1. In₂S₃, isolated sheet: GGA-PBEsol lattice constant a 7.833 Å, lattice constant b 12.74 Å, height between the outermost atoms 7.084 Å
2. hexagonal TaFeB₄ in P6/mmm, no. 191: r²SCAN lattice constant a 3.080 Å, lattice constant c 5.866 Å, density 9.645 g/cm³, mean distance to the nearest neighbour 1.955 Å, shortest distance between two atoms 1.779 Å
3. orthorhombic Pd₅Al₃ in Pbam, no. 55, Cd-on-Pd substitution (CdPd) (next to 6 Al and 7 Pd), 5% Cd: r²SCAN lattice constant a 5.410 Å, lattice constant b 10.58 Å, lattice constant c 4.056 Å, mean distance from the doped site to its 13 nearest neighbours 2.837 Å, change in volume per atom 1.537 %
4. Ge-III: r²SCAN lattice constant a 5.948 Å, lattice constant c 7.101 Å, density 5.760 g/cm³, mean distance to the nearest neighbour 2.485 Å, shortest distance between two atoms other than H 2.485 Å [measured: a = 5.93, c = 6.98 Å (γ-Ge, tetragonal, decompressed from β-Ge), density 5880 kg/m³, or 5.88 g/cm³ (γ, tP12, metastable, decompressed from high pressure)]
5. monoclinic Cu₈Al₃ in C2/m, no. 12: r²SCAN lattice constant a 8.254 Å, lattice constant b 3.560 Å, lattice constant c 9.394 Å, density 7.335 g/cm³, mean distance to the nearest neighbour 2.550 Å, β of the conventional cell 104.8 °
6. trigonal InAl₅As₃Sb₃ in P3m1, no. 156: r²SCAN lattice constant a 4.232 Å, lattice constant c 20.86 Å
7. orthorhombic ordered Hf₀.₂₅Zr₀.₂₅Ti₀.₅Si₂ in Pmm2, no. 25: r²SCAN lattice constant a 3.599 Å, lattice constant b 3.616 Å, lattice constant c 14.12 Å
8. BaMgCuSe3 in Cmcm, S substituting for Se (4-fold site), 1 in 18: r²SCAN lattice constant a 4.104 Å, lattice constant b 13.52 Å, lattice constant c 10.39 Å, mean distance from the doped site to its 4 nearest neighbours 2.459 Å, change in volume per atom -0.857 %
9. orthorhombic Cs₂CdS₂ in Ibam, no. 72: r²SCAN lattice constant a 7.426 Å, lattice constant b 14.04 Å, lattice constant c 6.767 Å
10. tetragonal HfCuGe₂ in P4/nmm, no. 129, Y-on-Hf substitution (YHf), 1 in 8: r²SCAN lattice constant a 3.794 Å, lattice constant c 9.128 Å, mean distance from the doped site to its 12 nearest neighbours 2.961 Å, change in volume per atom 1.819 %
11. monoclinic Ta₃NbMoS₁₀ in Cm, no. 8, P-on-S substitution (PS) (site 7 of 10), 1 in 30: r²SCAN+D3(BJ) lattice constant a 5.709 Å, lattice constant b 3.296 Å, lattice constant c 30.42 Å, mean distance from the doped site to its 3 nearest neighbours 2.457 Å, change in volume per atom -0.011 %
12. tetragonal Hf₅Te₄ in I4/m, no. 87, La-on-Hf substitution (LaHf) (13-fold site), 6.67% La: r²SCAN lattice constant a 10.82 Å, lattice constant c 3.865 Å, mean distance from the doped site to its 13 nearest neighbours 3.381 Å, change in volume per atom 3.826 %
13. tetragonal FeSi₂ in P4/mmm, no. 123, Cu-on-Fe substitution (CuFe), 1 in 8: r²SCAN lattice constant a 2.714 Å, lattice constant c 5.093 Å, mean distance from the doped site to its 8 nearest neighbours 2.416 Å, change in volume per atom 2.241 %
14. orthorhombic Pb₃CdSSe₃ in Imm2, no. 44: r²SCAN+rVV10 lattice constant a 4.102 Å, lattice constant b 8.550 Å, lattice constant c 12.26 Å, density 7.746 g/cm³, mean distance to the nearest neighbour 2.774 Å, mean spacing of the layers 6.130 Å
15. orthorhombic KH₂CoPO₅ in Pmn2₁, no. 31, Ge-on-P substitution (GeP), 1 in 4: r²SCAN lattice constant a 5.563 Å, lattice constant b 8.327 Å, lattice constant c 4.778 Å, mean distance from the doped site to its 4 nearest neighbours 1.762 Å, change in volume per atom 1.096 %
16. tetragonal MgZr in P4/nmm, no. 129: r²SCAN lattice constant a 3.101 Å, lattice constant c 9.525 Å, density 4.188 g/cm³, mean distance to the nearest neighbour 3.101 Å, shortest distance between two atoms 3.101 Å
17. triclinic PbBiPO₅ in P1̄, no. 2, As-on-P substitution (AsP), 1 in 6: HSE lattice constant a 5.999 Å, lattice constant b 7.021 Å, lattice constant c 7.043 Å, mean distance from the doped site to its 4 nearest neighbours 1.685 Å, change in volume per atom 1.118 %
18. Nb2C in P-3m1, Sr substituting for Nb, 1 in 18: r²SCAN lattice constant a 3.164 Å, lattice constant c 5.011 Å, mean distance from the doped site to its 3 nearest neighbours 2.496 Å, change in volume per atom 2.607 %
19. Ag2HgGeSSe3 in Cm: r²SCAN lattice constant a 8.241 Å, lattice constant b 8.306 Å, lattice constant c 7.236 Å
20. HfSn3S8 in Pm: r²SCAN+D3(BJ) lattice constant a 6.358 Å, lattice constant b 3.648 Å, lattice constant c 11.91 Å
21. corundum-type Ga₂O₃: r²SCAN lattice constant a 4.998 Å, lattice constant c 13.47 Å, density 6.407 g/cm³, mean distance to the nearest neighbour 1.932 Å, mean distance from Ga to its 6 nearest neighbours 2.004 Å [measured: a = 4.979, c = 13.429 Å (α (corundum type), 297 K, X-ray diffraction), density 6.44 g/cm³ (α, X-ray density)]
22. hexagonal Ti₄C₃Bi in P6₃/mmc, no. 194, N-on-C substitution (NC) (site 1 of 2), 16.7% N: r²SCAN lattice constant a 3.159 Å, lattice constant c 23.70 Å, mean distance from the doped site to its 6 nearest neighbours 2.175 Å, change in volume per atom -0.796 %
23. tetragonal LaPb in I4₁/amd, no. 141: r²SCAN lattice constant a 4.748 Å, lattice constant c 11.47 Å, density 8.887 g/cm³, mean distance to the nearest neighbour 3.358 Å, shortest distance between two atoms 3.358 Å
24. orthorhombic BaHOI in Pnma, no. 62, Y-on-Ba substitution (YBa), 1 in 8: r²SCAN lattice constant a 8.053 Å, lattice constant b 4.485 Å, lattice constant c 11.03 Å, mean distance from the doped site to its 3 nearest neighbours 2.264 Å, change in volume per atom -2.165 %
25. Fe3Al in Fm-3m, Ti substituting for Al, 1 in 8: r²SCAN (remark: doubtful) lattice constant a 5.797 Å, mean distance from the doped site to its 8 nearest neighbours 2.489 Å, change in volume per atom 0.970 %
26. chalcopyrite CdGeAs₂, Mn-on-Cd substitution (MnCd), 1 in 8: r²SCAN lattice constant a 5.972 Å, lattice constant c 11.26 Å, mean distance from the doped site to its 4 nearest neighbours 2.557 Å, change in volume per atom -0.826 %
27. B-Ta₂O₅ in C2/c, no. 15, Ir-on-Ta substitution (IrTa), 1 in 8: HSE lattice constant a 12.79 Å, lattice constant b 4.877 Å, lattice constant c 5.505 Å, mean distance from the doped site to its 6 nearest neighbours 1.961 Å, change in volume per atom -0.790 %
28. MnFeBr4 in R-3m: r²SCAN+rVV10 lattice constant a 3.769 Å, lattice constant c 37.48 Å
29. monoclinic InSb₂Te₄ in C2/m, no. 12: rev-vdW-DF2 lattice constant a 7.577 Å, lattice constant b 4.347 Å, lattice constant c 13.73 Å, density 6.482 g/cm³, mean distance to the nearest neighbour 3.070 Å, mean distance from Te to its 3 nearest neighbours 3.079 Å
30. orthorhombic Pb₃CdS₄ in Imm2, no. 44, In-on-Pb substitution (InPb) (5-fold site), 1 in 9: r²SCAN+rVV10 lattice constant a 3.968 Å, lattice constant b 8.276 Å, lattice constant c 11.95 Å, mean distance from the doped site to its 5 nearest neighbours 2.712 Å, change in volume per atom -1.281 %
31. V7Al in R-3m: r²SCAN lattice constant a 8.517 Å, lattice constant c 10.32 Å
32. Ca2CuO3 in Immm, As substituting for O (next to 1 Cu), 1 in 15: r²SCAN lattice constant a 3.336 Å, lattice constant b 3.844 Å, lattice constant c 12.34 Å, mean distance from the doped site to its nearest neighbour 2.211 Å, change in volume per atom 6.368 %